Computed values

We ran dielectric-dependent range-separated hybrid r2SCAN on Ni adatom on a freestanding 2H-WSe2 monolayer (remark: a further charge may be stable) and found that its most positive stable charge state is 1 e and its minimum stable charge state is 0.00 e.